Calculations on Zn4S3Te (Cm) with PBE0 yield a calculated energy band gap of 2.60 eV. With DFT (PBE), we obtain for orthorhombic Ge<sub>5</sub>C<sub>3</sub> (Amm2) (at a pressure of 5 GPa) a lattice parameter a of 3.288 Å, a b-axis length of 6.936 Å, a lattice parameter c of 10.22 Å, a mass density of 5.688 g cm⁻³ and a mean NN distance of 1.959 Å.